a-InGaZnO₄, Zn atom (neighbours O at 1.97, 2.02, 2.03 and 2.21 Å; H at 1.75 Å; nearest metal Zn at 2.85 Å; 1.75 Å from the defect) at interstitial H (charge -1; as H on metal; nearest metals Zn at 1.8 Å, In at 1.8 Å, In at 2.6 Å, In at 3.2 Å and Ga at 3.3 Å); LAK on r²SCAN geometries (remark: such values missed their lab check; a learned potential made the glass; usually not the lowest form at this charge; includes a lasting rearrangement of the glass; the sign means little, as η is near 1); C_Q(⁶⁷Zn) 15.0 MHz; quadrupole asymmetry parameter η 0.95